At the r2SCAN level, PtRu3 [P-6m2] shows a bulk modulus of 314 GPa. At the r2SCAN level, TlPdLa [P-62m] shows a bulk modulus of 79 GPa. At the r2SCAN+rVV10 level, C10H14CrN2NaO8 [C2/c] shows a bulk modulus of 22 GPa. At the r2SCAN level, Zr2VS4 [C2/m] shows a bulk modulus of 84 GPa. In the lab, Th3P4 (I-43d) shows a bulk modulus of 126 GPa. At the r2SCAN level, Th3P4 [I-43d] shows a bulk modulus of 111 GPa. At the r2SCAN level, Zn9Hf2Ca [R-3m] shows a bulk modulus of 97 GPa. According to r2SCAN+rVV10, La5AsSe4 [I4/mmm] has a bulk modulus of 75 GPa. According to r2SCAN+U, Sr2CoInO5 [Cmc21] has a bulk modulus of 90 GPa. According to r2SCAN, Cu4O9P2 [P-1] has a bulk modulus of 84 GPa. According to r2SCAN, PtP2O6 [Pmna] has a bulk modulus of 38 GPa. According to r2SCAN, BaMgO2 [Cmcm] has a bulk modulus of 94 GPa. At the r2SCAN level, TaCa6O8 [Fm-3m] shows a bulk modulus of 110 GPa. According to r2SCAN, WNb6Ta [P4/mmm] has a bulk modulus of 192 GPa. At the r2SCAN level, Hf3ScN4 [Pm-3m] shows a bulk modulus of 268 GPa. According to r2SCAN, CrB-type CoY [Cmcm] has a bulk modulus of 70 GPa. According to r2SCAN, CrAuSe2 [R-3m] has a bulk modulus of 70 GPa. According to r2SCAN+U, Ti4CaO8 [P-1] has a bulk modulus of 90 GPa. At the r2SCAN level, La2Pt8B [Amm2] shows a bulk modulus of 178 GPa. According to r2SCAN, AlMo2W [P4_2/mmc] has a bulk modulus of 247 GPa. At the r2SCAN level, AlNiSi [F-43m] shows a bulk modulus of 154 GPa. At the r2SCAN level, Pt7Ge2Sb [I4/mmm] shows a bulk modulus of 200 GPa. According to r2SCAN+rVV10, PdTa2Se2S4 [C2/m] has a bulk modulus of 44 GPa. At the r2SCAN level, Sn2Be2AsP3 [C2] shows a bulk modulus of 76 GPa. At the r2SCAN level, Ir2CoTa [P4/mmm] shows a bulk modulus of 279 GPa.